[LAK on r²SCAN geometries] amorphous Ga-Zn-O with Ga:Zn = 5:1, Ga atom (bonded to 4 O at 1.78 to 1.85 Å), pristine structure from quench run 4 (remark: such values missed their lab check; a learned potential made the glass): NQCC C_Q for Ga-71 = -13.1 MHz